Si2N2O, recoiling O atom, sinoite structure, axes c < b < a, bonded to 2 Si, 200-atom cell at 0 K, kicked along [0.34 -0.12 -1], 70° from pointing at a bonded neighbour, on a line that passes 0.9 Å from the N atom 3.4 Å ahead, one trajectory after a recoil of 10.9 eV by HSE06 on r2SCAN geometries (remark: not checked against measurements) -> highest potential energy of any trajectory frame, referenced to the ideal crystal 9.91 eV
SiO2, recoiling Si atom, α-quartz structure, bonded to 4 O, 180-atom cell at 0 K, kicked about 3° off the line of one of its bonds, towards that neighbour, 3° from pointing at a bonded neighbour, 109° from the c axis, on a line that passes 0.1 Å from the O atom 1.6 Å ahead, one trajectory after a recoil of 29.7 eV by HSE06 on r2SCAN geometries (remark: not checked against measurements) -> highest potential energy of any trajectory frame, referenced to the ideal crystal 21.72 eV
magnesium monoxide (MgO) (Fm-3m), primary knock-on oxygen atom, bonded to 6 Mg, 184-atom cell at 0 K, kicked about 3° off [211], 33° from pointing at a bonded neighbour, on a line that passes 1.1 Å from the Mg atom 1.8 Å ahead, one trajectory after a recoil of 74 eV by HSE06 on r2SCAN geometries (remark: not checked against measurements; the pseudopotentials are a few % off in the closest collision) -> highest potential energy of any trajectory frame, referenced to the ideal crystal 50.67 eV
elemental silicon (Si) (Fd-3m), primary knock-on silicon atom, bonded to 4 Si, 144-atom cell at 0 K, kicked along [1 0.47 0.85], 16° from pointing at a bonded neighbour, on a line that passes 0.7 Å from the Si atom 2.3 Å ahead, one trajectory after a recoil of 14.3 eV by r2SCAN molecular dynamics -> potential energy relative to the perfect crystal at 3.43 fs 1.00 eV, potential energy relative to the perfect crystal at 5.83 fs 3.18 eV, potential energy relative to the perfect crystal at 8.54 fs 6.42 eV, potential energy relative to the perfect crystal at 12.15 fs 7.38 eV, potential energy relative to the perfect crystal at 17.55 fs 4.12 eV, potential energy relative to the perfect crystal at 25.17 fs 4.76 eV
Ge (Fd-3m), recoiling Ge atom, bonded to 4 Ge, 144-atom cell at 0 K, kicked about 3° off [111], 3° from pointing at a bonded neighbour, on a line that passes 0.1 Å from the Ge atom 2.5 Å ahead, one trajectory after a recoil of 11.9 eV by RPBE on r2SCAN geometries (remark: not checked against measurements) -> highest potential energy of any trajectory frame, referenced to the ideal crystal 8.18 eV
AlN (P63mc), recoiling Al atom, wurtzite structure, bonded to 4 N, 192-atom cell at 0 K, kicked along [-0.7 1 -0.3 0.12], 50° from pointing at a bonded neighbour, on a line that passes 0.8 Å from the Al atom 3.0 Å ahead, one trajectory after a recoil of 39.1 eV by RPBE on r2SCAN geometries (remark: not checked against measurements) -> highest potential energy of any trajectory frame, referenced to the ideal crystal 28.24 eV
carborundum (SiC) (F-43m), primary knock-on carbon atom, bonded to 4 Si, 184-atom cell at 0 K, kicked along [0.17 -1 0.01], 48° from pointing at a bonded neighbour, on a line that passes 0.7 Å from the C atom 4.3 Å ahead, one trajectory after a recoil of 20.6 eV by HSE06 on r2SCAN geometries (remark: not checked against measurements) -> highest potential energy of any trajectory frame, referenced to the ideal crystal 18.56 eV
Si3N4, recoiling N atom, β-Si3N4 structure, off the threefold axes, bonded to 3 Si, 182-atom cell at 0 K, kicked about 3° off the line of one of its bonds, away from that neighbour, 54° from pointing at a bonded neighbour, 93° from the c axis, on a line that passes 0.2 Å from the N atom 4.2 Å ahead, one trajectory after a recoil of 20.6 eV by r2SCAN (remark: not checked against measurements) -> highest potential energy of any trajectory frame, referenced to the ideal crystal 16.55 eV